First-principles data

crystal & functional & result \\
\hline
single Pd atom adsorbed on clean NiAl(110) & r2SCAN+rVV10 & d_min(adatom–Ni) at the lowest-energy adsorption site 2.47 Å; vertical adatom height in the most favourable adsorption site, referenced to the clean surface's outermost atom 1.63 Å; net atomic charge from Bader analysis at the most stable site -0.86 e; Hirshfeld spin moment (absolute value) of the adsorbed atom at its global-minimum adsorption site 0.00 μ_B \\
isolated gold adatom on the (111) surface of nickel subjected to 1.5% tensile biaxial strain & RPBE & nearest-neighbour distance to Ni at the saddle point for the most facile hop 2.51 Å; h_TS of the easiest hop (zero at the clean surface's outermost atom) 2.10 Å; Bader charge at the saddle point for the most favorable hop -0.28 e; absolute value of the Hirshfeld-projected spin moment on the adatom, easiest-hop TS 0.05 μ_B \\